Calculated properties

GGA-PBEsol predicts that PdPbF6 (space group R-3m) (remark: without LO-TO splitting) has a highest Γ-point phonon frequency of 569 1/cm.
PET-MAD-S 1.6 (machine-learned potential) predicts that CsClF2 (space group R-3m) (remark: without LO-TO splitting) has a highest Γ-point phonon frequency of 446 1/cm.
SevenNet-0 (machine-learned potential) gives CdSr2PtO5 (space group Immm) (remark: without LO-TO splitting) a highest Γ-point phonon frequency of 590 1/cm.
r2SCAN meta-GGA gives SrCaTeO5 (space group Cm) (remark: without LO-TO splitting) a highest Γ-point phonon frequency of 754 1/cm.
HSE06 hybrid DFT gives VIr4Pd3 (space group I4/mmm) (remark: without LO-TO splitting) a highest Γ-point phonon frequency of 262 1/cm.
GGA-PBEsol gives V2C (space group P-3m1) (fixed Ta2C cell) (remark: without LO-TO splitting) a highest Γ-point phonon frequency of 618 1/cm.
MACE-MPA-0 (machine-learned potential) predicts that Nb6FeSb2 (space group P-62m) (remark: without LO-TO splitting) has a highest Γ-point phonon frequency of 203 1/cm.
SevenNet-l3i5 (machine-learned potential) predicts that Sr2BiAsO2Te3 (space group Cm) (remark: without LO-TO splitting) has a highest Γ-point phonon frequency of 628 1/cm.
GGA-PBEsol gives Li6UO6 (space group R-3m) (ε_[1-100] = +2%, uniaxial) (remark: without LO-TO splitting) a highest Γ-point phonon frequency of 704 1/cm.
GGA-PBEsol predicts that HfZr2Ni4Ge2Si2 (space group Immm) (remark: without LO-TO splitting) has a highest Γ-point phonon frequency of 408 1/cm.
PET-OMat-S (machine-learned potential) gives Ta2Pd4Ag3 (space group C2/m) (remark: without LO-TO splitting) a highest Γ-point phonon frequency of 198 1/cm.
DFT-LDA predicts that ordered Cd0.5Zn0.5S0.5Se0.5 (space group R3m) (remark: without LO-TO splitting) has a highest Γ-point phonon frequency of 314 1/cm.
SevenNet-0+D3(BJ) (machine-learned potential) predicts that CsCdCO3F (space group P-6m2) (remark: without LO-TO splitting) has a highest Γ-point phonon frequency of 1423 1/cm.
GGA-PBEsol gives Ca6Al2O (space group Fm-3m) (remark: without LO-TO splitting) a highest Γ-point phonon frequency of 306 1/cm.
PBEsol+D3 predicts that Ga3SbAs2 (space group I-4m2) (remark: without LO-TO splitting) has a highest Γ-point phonon frequency of 259 1/cm.
MACE-MPA-0 (machine-learned potential) gives ZrWCSi (space group R3m) (remark: without LO-TO splitting) a highest Γ-point phonon frequency of 421 1/cm.
HSE06 hybrid DFT predicts that Mg2Pt2ZnIn (space group P-4m2) (remark: without LO-TO splitting) has a highest Γ-point phonon frequency of 274 1/cm.
WC gives Li2HCl (space group R-3m) (biaxial ε_∥ = +1%, (0001) plane) (remark: without LO-TO splitting) a highest Γ-point phonon frequency of 742 1/cm.
MACE-MPA-0 (machine-learned potential) predicts that CoAg4Cu3 (space group P3m1) (remark: without LO-TO splitting) has a highest Γ-point phonon frequency of 207 1/cm.
CHGNet 0.3.0+D3(BJ) (machine-learned potential) gives Sr3Al3Si2SbO14 (space group P321) (remark: without LO-TO splitting) a highest Γ-point phonon frequency of 927 1/cm.
PET-OMAD-S (machine-learned potential) predicts that ordered Mg0.4Hg0.6S0.8Se0.2 (space group Imm2) (remark: without LO-TO splitting) has a highest Γ-point phonon frequency of 348 1/cm.
GGA-PBEsol gives Zr7AlN2 (space group Fm-3m) (remark: without LO-TO splitting) a highest Γ-point phonon frequency of 524 1/cm.
GGA-PBEsol gives Rh2Cu3Pt3 (space group C222) (remark: without LO-TO splitting) a highest Γ-point phonon frequency of 238 1/cm.
PET-OMat-S+D3(BJ) (machine-learned potential) predicts that Sb8SeS5Te6 (space group Pm) (remark: without LO-TO splitting) has a highest Γ-point phonon frequency of 244 1/cm.
SevenNet-0 (machine-learned potential) predicts that Zr5Ta (space group P-62m) (remark: without LO-TO splitting) has a highest Γ-point phonon frequency of 140 1/cm.
PET-OMat-S (machine-learned potential) predicts that PbMoF6 (space group Fm-3m) (remark: without LO-TO splitting) has a highest Γ-point phonon frequency of 570 1/cm.
GGA-PBEsol gives InBN2 (space group R3m) (remark: without LO-TO splitting) a highest Γ-point phonon frequency of 1152 1/cm.
Stillinger-Weber (force field) gives Zn3Se2Te (space group P3m1) (remark: without LO-TO splitting) a highest Γ-point phonon frequency of 323 1/cm.
PET-MAD-S 1.6 (machine-learned potential) predicts that Y4AsP2Se (space group P2/m) (remark: without LO-TO splitting) has a highest Γ-point phonon frequency of 282 1/cm.
SevenNet-l3i5 (machine-learned potential) predicts that ordered In0.25Ga0.25Al0.5Sb (space group R3m) (remark: without LO-TO splitting) has a highest Γ-point phonon frequency of 268 1/cm.
SevenNet-l3i5 (machine-learned potential) gives LiSnCl3 (space group Pm) (remark: without LO-TO splitting) a highest Γ-point phonon frequency of 323 1/cm.
GGA-PBEsol predicts that ordered Sc0.75In0.25N (space group Pm-3m) (remark: without LO-TO splitting) has a highest Γ-point phonon frequency of 532 1/cm.